formula & space group & case & method & strain perpendicular to the (0001) plane [%] \\
\hline
HfSSe & P3m1 & -1.6% biaxial strain in the (0001) plane & r²SCAN+D3(BJ) & 0.666 \\